DFT results

perturbation theory (r2SCAN) predicts that Cs2KBi (space group P63/mmc) (temperature: 600, bands: hse06, carriers: holes, doping: 19) has a high-frequency dielectric constant used as input to AMSET of 6.7.
perturbation theory (r2SCAN) predicts that AuSi2P3 (space group Cc) (temperature: 600, bands: hse06, carriers: electrons, doping: 19) has a high-frequency dielectric constant used as input to AMSET of 15.6.
perturbation theory (r2SCAN) gives PbTe (space group P63/mmc) (temperature: 300, bands: hse06, carriers: holes, doping: 19) a high-frequency dielectric constant used as input to AMSET of 20.1.
perturbation theory (r2SCAN+U) predicts that Zn2WO4 (space group C2/c) has a high-frequency dielectric constant used as input to AMSET of 6.3.
perturbation theory (r2SCAN) predicts that orthorhombic SiAs2 (space group Pbam) (temperature: 300, bands: hse06, carriers: holes, doping: 19) has a high-frequency dielectric constant used as input to AMSET of 8.9.
perturbation theory (r2SCAN) gives BiRhTe (space group P213) (temperature: 600, bands: hse06, carriers: electrons, doping: 19) a high-frequency dielectric constant used as input to AMSET of 32.4.
perturbation theory (r2SCAN) predicts that Cd2AsP (space group P21/c) (temperature: 900, bands: hse06, carriers: electrons, doping: 19) has a high-frequency dielectric constant used as input to AMSET of 15.5.
perturbation theory (r2SCAN) predicts that YAgTe2 (space group P3m1) (temperature: 900, bands: hse06, carriers: holes, doping: 19) has a high-frequency dielectric constant used as input to AMSET of 8.6.
perturbation theory (r2SCAN) predicts that K2TlGaSn4 (space group Cc) (temperature: 600, bands: hse06, carriers: holes, doping: 19) has a high-frequency dielectric constant used as input to AMSET of 26.7.
perturbation theory (r2SCAN) gives InGaTe5 (space group I-4) (temperature: 600, bands: hse06, carriers: electrons, doping: 19) a high-frequency dielectric constant used as input to AMSET of 12.8.
perturbation theory (r2SCAN) gives Cu2CdSiTe4 (space group I-4) (temperature: 600, bands: hse06, carriers: electrons, doping: 19) a high-frequency dielectric constant used as input to AMSET of 11.1.
perturbation theory (r2SCAN) predicts that GaGeSbO6 (space group P42nm) (temperature: 300, bands: hse06, carriers: electrons, doping: 19) has a high-frequency dielectric constant used as input to AMSET of 4.1.
perturbation theory (r2SCAN) predicts that Ag2Te17 (space group C2) (temperature: 600, bands: hse06, carriers: electrons, doping: 19) has a high-frequency dielectric constant used as input to AMSET of 27.7.
perturbation theory (r2SCAN) gives SnGeTe2 (space group R3m) (temperature: 300, bands: hse06, carriers: holes, doping: 19) a high-frequency dielectric constant used as input to AMSET of 39.5.
perturbation theory (r2SCAN+U) gives CuTcO4 (space group Cmcm) (temperature: 600, bands: hse06, carriers: holes, doping: 19) a high-frequency dielectric constant used as input to AMSET of 7.3.
perturbation theory (r2SCAN) gives Au2SbAsTe2 (space group Cc) (temperature: 600, bands: hse06, carriers: holes, doping: 19) a high-frequency dielectric constant used as input to AMSET of 34.0.
perturbation theory (r2SCAN) predicts that Ra2AuP (space group Fm-3m) (temperature: 600, bands: hse06, carriers: electrons, doping: 19) has a high-frequency dielectric constant used as input to AMSET of 14.1.
perturbation theory (r2SCAN) predicts that CdAs2Cl2 (space group R-3m) (temperature: 900, bands: hse06, carriers: electrons, doping: 19) has a high-frequency dielectric constant used as input to AMSET of 6.0.
perturbation theory (r2SCAN) gives TlCuHfS3 (space group Cmcm) (temperature: 900, bands: hse06, carriers: electrons, doping: 19) a high-frequency dielectric constant used as input to AMSET of 8.7.
perturbation theory (r2SCAN) gives BaAu2S2 (space group I41/amd) (temperature: 600, bands: hse06, carriers: holes, doping: 19) a high-frequency dielectric constant used as input to AMSET of 6.0.
perturbation theory (r2SCAN) predicts that Cd4BeTe5 (space group I-4) has a high-frequency dielectric constant used as input to AMSET of 7.5.